{"compound": "barium cadmium antimonide (Ba2CdSb2)", "space_group": "No. 36", "method": "WC", "E_form [eV atom⁻¹]": -0.94}
{"compound": "GdAgOSe", "space_group": "No. 129", "system": "+4.5% biaxial strain in the (001) plane", "method": "PBEsol", "strain along the (001) plane normal [%]": -5.305}
{"compound": "MgZn4STe4", "space_group": "No. 119", "system": "+4.5% uniaxial strain along [110], other dimensions held", "method": "r²SCAN", "m_e* [m0]": 0.14}
{"compound": "magnesium hafnium titanium oxide (MgHfTiO5)", "space_group": "No. 36", "method": "HSE06+BSE", "ground-state direct-exciton binding energy [eV]": 1.069, "energy of the first bright exciton [eV]": 3.957, "refractive index at 589 nm including excitonic effects": 2.123}
{"compound": "intermetallic PuIn3", "space_group": "No. 221", "method": "PBEsol", "E_form [eV atom⁻¹]": -0.38}
{"compound": "intermetallic Mo2Cu3Ni3", "space_group": "No. 187", "system": "+3.6% shear strain between [0001] and [11-20]", "method": "MACE-MPA-0 (machine-learned potential)", "E_strained − E_unstrained [meV atom⁻¹]": 3.059, "shear stress τ [GPa]": 2.156}
{"compound": "intermetallic CaAu4In2", "space_group": "No. 139", "method": "r²SCAN", "volume per atom [Å3/atom]": 20.8}
{"compound": "tantalum niobium indium boride (TaNbInB)", "space_group": "No. 164", "method": "PBEsol", "lowest optical phonon frequency at Γ (imaginary shown as negative) [cm⁻¹]": 63.08}
{"compound": "cadmium mercury zinc sulfide (CdHg2ZnS4)", "space_group": "No. 5", "method": "HSE06", "volume per atom [Å3/atom]": 24.2}
{"compound": "AgBC4N4", "space_group": "No. 215", "method": "GAM", "strong-absorption onset (α = 10 μm⁻¹) [eV]": 4.717, "589 nm reflectivity [%]": 6.269, "optical constant n at 589 nm": 1.668, "extinction coefficient at 589 nm": 0.000, "optical constant n at 193 nm": 2.007, "extinction coefficient at 193 nm": 0.014}
{"compound": "niobium molybdenum aluminum carbide (Nb3MoAl2C2)", "space_group": "No. 156", "method": "PET-OMat-S (machine-learned potential)", "C44 [GPa]": 120.0, "Voigt-Reuss-Hill Poisson ratio ν_VRH": 0.248, "polycrystalline longitudinal sound velocity [km s⁻¹]": 6.812, "isotropic aggregate V_S [km s⁻¹]": 3.944, "Θ_D (elastic) [K]": 534.7}
{"compound": "Cu4As6N12O", "space_group": "No. 217", "system": "at 3 GPa", "method": "r²SCAN", "lattice parameter a [Å]": 8.327, "density ρ [g cm⁻³]": 5.107, "average nearest-neighbor distance [Å]": 1.830, "smallest first-neighbour distance of nitrogen [Å]": 1.780, "longest N bond length in the first coordination shell [Å]": 2.008, "relative volume change [%]": -2.208}